Calculated properties

BaLa2ZnO5 in I4/mcm | r²SCAN | shear modulus 59 GPa | Young's modulus 152 GPa
SrLaAgS3 in Pnma | r²SCAN | shear modulus 29 GPa | Young's modulus 76 GPa
BaSiP2 in C2/c | r²SCAN+rVV10 | shear modulus 34 GPa | Young's modulus 86 GPa
InSi2Sb in I-42d | r²SCAN+rVV10 | shear modulus 37 GPa | Young's modulus 92 GPa
Hf2TaMn3 in Pbcm | r²SCAN+rVV10 | shear modulus 78 GPa | Young's modulus 187 GPa
GdFeO3-type TmVO3 | r²SCAN | shear modulus 96 GPa | Young's modulus 249 GPa
Nd2PdSb4 in P-4m2 | r²SCAN+rVV10 | shear modulus 30 GPa | Young's modulus 79 GPa
YZrIn6 in P4/mmm | r²SCAN | shear modulus 25 GPa | Young's modulus 67 GPa
AgZnGaTe3 in P-4 | r²SCAN+rVV10 | shear modulus 20 GPa | Young's modulus 52 GPa
Cu8Sn in I4/mmm | r²SCAN | shear modulus 43 GPa | Young's modulus 117 GPa
K3Cu3P2 in R-3m | r²SCAN+rVV10 | shear modulus 15 GPa | Young's modulus 39 GPa
Mn6Fe7 in C2/m | r²SCAN | shear modulus 56 GPa | Young's modulus 143 GPa
AlAsO4 in Pbcn | r²SCAN | shear modulus 177 GPa | Young's modulus 430 GPa
FeGa8Si7O28 in P1 | r²SCAN | shear modulus 64 GPa | Young's modulus 163 GPa
Hf6NiSb2 in P-62m | r²SCAN | shear modulus 78 GPa | Young's modulus 196 GPa
WC-type CrC | r²SCAN | shear modulus 256 GPa | Young's modulus 622 GPa
spinel Ni2GeO4 | r²SCAN+U | shear modulus 91 GPa | Young's modulus 239 GPa
SrSnTeO6 in P312 | r²SCAN | shear modulus 48 GPa | Young's modulus 124 GPa
Ba2Lu2O5 in Pbam | r²SCAN | shear modulus 42 GPa | Young's modulus 109 GPa
TaW4 in I4/m | r²SCAN | shear modulus 137 GPa | Young's modulus 355 GPa; vs observed: Ta0.2W0.8 (alloy, Im-3m): Young's modulus = 321 GPa (polycrystal, powder metallurgy, read from smoothed curve)
Y2GaSn in P21/m | r²SCAN+rVV10 | shear modulus 50 GPa | Young's modulus 123 GPa
TiRu4Al3 in Im-3m | r²SCAN | shear modulus 112 GPa | Young's modulus 287 GPa
ScTi4N4 in I4/m | r²SCAN | shear modulus 153 GPa | Young's modulus 375 GPa
Zr3SiC2 in P63/mmc | r²SCAN | shear modulus 121 GPa | Young's modulus 296 GPa
Tm3NiAl3Si2 in P-62m | r²SCAN+rVV10 | shear modulus 80 GPa | Young's modulus 192 GPa
Ca5Zr3F22 in P21212 | r²SCAN | shear modulus 41 GPa | Young's modulus 108 GPa
LuPdGa2 in Cmcm | r²SCAN | shear modulus 57 GPa | Young's modulus 147 GPa
TiPdCu2 in Pmmn | r²SCAN | shear modulus 54 GPa | Young's modulus 147 GPa
Ca2MnO4 in I4/mmm | r²SCAN | shear modulus 98 GPa | Young's modulus 245 GPa
Dy4NiRh3 in Pmmm | r²SCAN | shear modulus 36 GPa | Young's modulus 99 GPa
Rb3As in P63/mmc | r²SCAN | shear modulus 5 GPa | Young's modulus 14 GPa
NiGa31Sb24As8 in Cm | r²SCAN+rVV10 | shear modulus 32 GPa | Young's modulus 81 GPa